Formula & Symmetry & System & Functional & Remark & Result \\
\hline
clean RuAl(110) surface & - & O atom (in O3Ru; bonded to Ru) of reacted RuO4 (split into O2Ru (on Al and Ru) and 2 × O (on Al and Ru)), coverage 1.00 per nm² & PBEsol ΔSCF on r2SCAN+rVV10 geometries & not checked against measurements; other products may be lower & O 1s XPS chemical shift referenced to O bonded to Ru in the free RuO4 molecule after addition of the adsorbate-free surface's work function -5.15 eV \\
IGZO & P2/m, No. 10 & Al incorporated on the Ga sublattice next to Al incorporated on the Zn sublattice, Ga and Zn ordered in rows, charge +1, atom: O with 2 Al at 1.80 to 1.83 Å and 1 Zn at 2.03 Å, 1.8 Å from the defect & r2SCAN ΔSCF & such values missed their lab check & O 1s core-level shift relative to the same site in the perfect crystal 0.64 eV; ΔE_B(O 1s) relative to the perfect-crystal O site average 0.72 eV; initial-state O 1s binding-energy shift with respect to the corresponding site in the pristine crystal 0.18 eV; final-state contribution to the O 1s core-level shift relative to the same site in the perfect crystal 0.46 eV \\
a-Al2O3/a-Si3N4 stack & - & O atom (bonded to 1 Si at 1.66 Å and 1 Al at 1.82 Å with an angle of 129°; 1.1 Å into the amorphous Si3N4 from the interface) in a stack & PBEsol ΔSCF on HSE06 geometries & atoms' shifts narrowly missed their lab check; one small model of the interface; the band offset between the layers probably has the wrong sign & O 1s XPS peak shift towards higher binding energy from the average position inside the amorphous Al2O3 -1.35 eV; initial-state O 1s core-level shift with respect to the average line position inside the a-Al2O3 -0.87 eV; O 1s binding-energy shift due to final-state effects (reference: average line inside the amorphous Al2O3 film) -0.48 eV \\
amorphous HfO2 on amorphous SiO2 & - & O atom (bonded to 1 Si at 1.64 Å and 2 Hf at 2.15 to 2.28 Å; 2.3 Å from the defect's centre; 1.2 Å into the amorphous HfO2 from the interface) at an O vacancy (charge +1; spin moment 1 μB; 2.7 Å into the amorphous HfO2 from the interface) in a stack & HSE06 ΔSCF & atoms' shifts narrowly missed their lab check; one small model of the interface; the mean of any spin-split line; includes a wider rearrangement of the stack & defect-induced shift in the O 1s binding energy of the same atom 0.78 eV \\
orthorhombic Hf0.5Zr0.5O2(100) on amorphous SiO2 & - & O atom (bonded to 1 Si at 1.63 Å and 1 Zr at 2.02 Å with an angle of 164°; at the interface) in a stack & PBEsol ΔSCF on HSE06 geometries & atoms' shifts narrowly missed their lab check; one small model of the interface; the alloy is an ordered stand-in & O 1s BE shift (vs. mean line inside orthorhombic Hf0.5Zr0.5O2) 0.38 eV; initial-state part of the O 1s shift (relative to the mean line inside the orthorhombic Hf0.5Zr0.5O2) -0.17 eV; final-state (screening) part of the O 1s shift (relative to the mean line inside the orthorhombic Hf0.5Zr0.5O2) 0.55 eV \\
a-InGaZnO (In:Ga:Zn = 4:2:3) & - & O atom (neighbours Ga at 1.83 Å (which has 4 O), Ga at 1.93 Å (4 O), In at 2.20 Å (5 O); 3.68 Å from the defect) at interstitial H (charge -1; as H on metal; nearest metals Ga at 1.8 Å, In at 1.8 Å, Zn at 2.5 Å, In at 2.8 Å and Ga at 2.8 Å) & HSE06 ΔSCF on r2SCAN geometries & not checked against measurements; a learned potential made the glass; usually not the lowest form at this charge; without the cell's charged background, about 0.2 eV higher per unit of positive charge & XPS chemical shift ΔE_b of the O 1s level relative to its mean in the defect-free film 0.32 eV \\
hexagonal lanthanum oxide & - & C incorporated on the La sublattice, charge +1, on the O site with 4 La at 2.37 to 2.45 Å, atom: O with 5 La at 2.42 to 2.87 Å, 3.5 Å from the defect & r2SCAN ΔSCF & such values missed their lab check & O 1s core-level shift relative to the same site in the perfect crystal -0.10 eV; ΔE_B(O 1s) relative to the perfect-crystal O site average -0.36 eV; initial-state O 1s binding-energy shift with respect to the corresponding site in the pristine crystal -0.18 eV; final-state contribution to the O 1s core-level shift relative to the same site in the perfect crystal 0.08 eV \\
SiO2/strained-Si0.5Ge0.5(001) (in-plane lattice constant of Si) & - & O atom (bonded to 2 Si at 1.62 to 1.65 Å with an angle of 134°; 3.0 Å from the defect's centre; 1.4 Å into the amorphous SiO2 from the interface) at a Si dangling bond (backed by two Si and one Ge, a centre of the Pb family) with B in place of the Si (charge 0; 1.2 Å into the Si0.5Ge0.5 from the interface) in a stack & r2SCAN ΔSCF on HSE06 geometries & atoms' shifts narrowly missed their lab check; one small model of the interface; the alloy is an ordered stand-in & ΔBE(O 1s) vs. the interior mean of defect-free amorphous SiO2 -0.89 eV \\
pristine Ru(0001) & - & O atom (in C4H10AlO; bonded to C and Al, and to Ru of the surface) of reacted AlMe2(OiPr) (split into C4H10AlO (on Ru) and CH3 (on Ru)), coverage 0.99 per nm² & r2SCAN ΔSCF on r2SCAN+rVV10 geometries & not checked against measurements; other products may be lower & core-level O 1s binding-energy shift (relative to O bonded to C and Al in gaseous AlMe2(OiPr), after adding the adsorbate-free surface's work function) -0.63 eV; initial-state part of the O 1s shift (relative to O bonded to C and Al in gaseous AlMe2(OiPr), after adding the adsorbate-free surface's work function) 2.11 eV; final-state (screening) part of the O 1s shift (relative to O bonded to C and Al in gaseous AlMe2(OiPr), after adding the adsorbate-free surface's work function) -2.74 eV \\
dried amorphous SiO2 substrate with exposed, strained silicon sites and 1.4 × 10¹⁴ free OH groups per cm² & - & O atom (in C8H11O2Si; bonded to C and Si; one of 2 alike) of reacted SiPh(OMe)3 (split into C8H11O2Si (on O) and CH3O (on Si)), coverage 0.69 per nm² & r2SCAN ΔSCF on r2SCAN+rVV10 geometries & not checked against measurements; one small patch, and a learned potential made the glass; the surface is metastable, as it has a lower form; other products may be lower & core-level O 1s binding-energy shift (relative to O bonded to C and Si in gaseous SiPh(OMe)3) -0.83 eV; initial-state part of the O 1s shift (relative to O bonded to C and Si in gaseous SiPh(OMe)3) -0.27 eV; final-state (screening) part of the O 1s shift (relative to O bonded to C and Si in gaseous SiPh(OMe)3) -0.56 eV \\
non-crystalline Ga-Zn oxide of metal composition Ga:Zn = 1:1 & - & O atom (neighbours Ga at 1.86 Å (which has 5 O), Zn at 1.93 Å (4 O), Zn at 1.95 Å (5 O); 3.22 Å from the defect) at an O vacancy (charge +2; the missing O was bonded to 1 Ga and 3 Zn; nearest metals Ga at 2.5 Å, Zn at 2.6 Å, Zn at 2.7 Å, Zn at 2.8 Å and Ga at 3.6 Å) & r2SCAN ΔSCF & not checked against measurements; a learned potential made the glass; includes a lasting rearrangement of the glass; without the cell's charged background, about 0.2 eV higher per unit of positive charge & XPS chemical shift ΔE_b of the O 1s level relative to its mean in the defect-free film -1.02 eV \\
amorphous In2O3 & - & hydroxyl's O at interstitial H (charge +1) & LAK ΔSCF on r2SCAN geometries & a learned potential made the glass; without the cell's charged background, about 0.2 eV higher per unit of positive charge; some sites aren't minima in HSE06; some sites include a lasting rearrangement of the glass & O 1s BE shift vs. the defect-free film's O mean (average of 16 sites) 1.78 eV; O 1s core-level binding energy shift relative to the O average in the defect-free film (minimum over 16 sites) 1.06 eV; O 1s BE shift vs. the defect-free film's O mean (highest of 16 sites) 2.54 eV; average O 1s binding energy shift of the 4 O atoms coordinated by 2 In, with respect to the O average in the defect-free film 1.54 eV; average O 1s binding energy shift of the 11 O atoms coordinated by 3 In, with respect to the O average in the defect-free film 1.87 eV \\
non-crystalline In-Ga oxide of metal composition In:Ga = 1:5 & - & O atom (neighbours Ga at 1.84 Å (which has 4 O), Ga at 1.90 Å (5 O), Ga at 2.00 Å (5 O)), defect-free, quenched sample 2 & r2SCAN ΔSCF & not checked against measurements; a learned potential made the glass & XPS chemical shift ΔE_b of the O 1s level relative to its mean in the defect-free film 0.01 eV \\
non-crystalline In-Ga oxide of metal composition In:Ga = 1:1 & - & O atom (of a hydroxyl; neighbours Ga at 1.88 Å (which has 4 O), Ga at 2.12 Å (5 O), In at 2.39 Å (6 O); H at 0.999 Å; 1.0 Å from the defect) at interstitial H (charge +1; as a hydroxyl; nearest metals Ga at 2.3 Å, Ga at 2.3 Å, Ga at 2.5 Å, Ga at 2.9 Å and In at 3.2 Å) & r2SCAN ΔSCF & a learned potential made the glass; without the cell's charged background, about 0.2 eV higher per unit of positive charge & XPS chemical shift ΔE_b of the O 1s level relative to its mean in the defect-free film 1.42 eV \\
amorphous In-Ga-Zn oxide (In:Ga:Zn = 1:2:1) & - & O atom (neighbours Ga at 1.86 Å (which has 5 O), Zn at 1.88 Å (4 O), In at 2.20 Å (5 O); 3.08 Å from the defect) at an O vacancy (charge 0; the missing O was bonded to 3 In; nearest metals In at 1.8 Å, In at 2.0 Å, In at 2.6 Å, Ga at 3.4 Å and Ga at 4.0 Å) & LAK ΔSCF on r2SCAN geometries & not checked against measurements; a learned potential made the glass; includes a lasting rearrangement of the glass & XPS chemical shift ΔE_b of the O 1s level relative to its mean in the defect-free film -1.12 eV \\
4H-silicon carbide & - & C interstitial next to O in an interstitial position, 4H polytype, charge 0, on the C site with 4 Si at 1.88 to 1.90 Å, atom: O with 1 C at 1.48 Å and 2 Si at 1.66 to 1.74 Å, part of the defect & HSE06 ΔSCF on r2SCAN geometries & such values missed their lab check & O 1s core-level binding energy shift relative to substitutional O on the C site in charge state +2 -1.00 eV \\